First-principles data

At the r2SCAN level, monoclinic Mg8GeSi3O16 (space group Pm, no. 6) shows a bulk modulus of 129 GPa.
According to r2SCAN, orthorhombic CrMnFeC (space group Pna21, no. 33) has a bulk modulus of 152 GPa.
At the r2SCAN+rVV10 level, Ag2FeGaTe4 (space group P-4m2) shows a bulk modulus of 50 GPa.
At the r2SCAN level, rhombohedral Li3Be2(PO4)F4 (space group R3, no. 146) shows a bulk modulus of 75 GPa.
According to r2SCAN, orthorhombic magnesium germanium diphosphide (space group Pna21, no. 33) has a bulk modulus of 71 GPa.
According to r2SCAN+U, rhombohedral Ni2Sn3O8 (space group R-3m, no. 166) has a bulk modulus of 101 GPa.
According to r2SCAN+rVV10, InSb (space group P-3m1) has a bulk modulus of 44 GPa. In the lab, InSb (zincblende, F-43m) shows a bulk modulus of 47 GPa.
According to r2SCAN+rVV10, Br3F5 (space group Cm) has a bulk modulus of 19 GPa.
At the r2SCAN level, triclinic B17C5 (space group P1, no. 1) shows a bulk modulus of 253 GPa.
At the r2SCAN level, tetragonal Mn9Ir4Pd7 (space group P4/m, no. 83) shows a bulk modulus of 166 GPa.
At the r2SCAN+U level, monoclinic nickel(II) metaborate (space group C2/c, no. 15) shows a bulk modulus of 162 GPa.
According to r2SCAN, tetragonal MnZn2 (space group I4/mmm, no. 139) has a bulk modulus of 99 GPa.
At the r2SCAN+U level, monoclinic Li4Mn8Fe3AlO16 (space group Pm, no. 6) shows a bulk modulus of 99 GPa.
At the r2SCAN+U level, orthorhombic Mn2TiO6 (space group Pnc2, no. 30) shows a bulk modulus of 230 GPa.
According to r2SCAN, tetragonal La4YTi4N10 (space group I4/mmm, no. 139) has a bulk modulus of 154 GPa.
At the r2SCAN+rVV10 level, tetragonal ReOCl4 (space group I4, no. 79) shows a bulk modulus of 12 GPa.